Calculated properties

- C2CdLi2O6 in R-3: r2SCAN+rVV10 dNN(C–O) 1.29 Å, dNN(Li–O) 1.93 Å, dNN(Cd–O) 2.28 Å